First-principles data

Q: What does DFT (PBEsol) give for FeCo4Al5 (space group P4/mmm)?
A: The cell volume per atom is 11.3 Å³/atom.

Q: What does DFT (PBEsol) give for Ca3Zn9In2Ga (space group Fmm2)?
A: The cell volume per atom is 19.6 Å³/atom.

Q: What does r2SCAN+rVV10 give for Ta2WMoP4 (space group P-6m2)?
A: The cell volume per atom is 15.0 Å³/atom.

Q: What does PET-MAD-S 1.6 (machine-learned potential) give for Cu2ScAlSe4 (space group Fmm2)?
A: The cell volume per atom is 22.8 Å³/atom.

Task: estimate the PET-OMAD-S (machine-learned potential) result for TiV2Ir (space group Ama2).
Answer: cell volume per atom 13.8 Å³/atom

Task: estimate the MACE-MPA-0 (machine-learned potential) result for Sc3Zr3MnBiSb (space group P-6).
Answer: cell volume per atom 22.5 Å³/atom

Q: What does r2SCAN meta-GGA give for zinc nitride fluoride (space group Fddd)?
A: The cell volume per atom is 11.1 Å³/atom.

Task: estimate the DFT (PBEsol) result for Ti3Cu2Ga (space group P4/mmm).
Answer: cell volume per atom 14.2 Å³/atom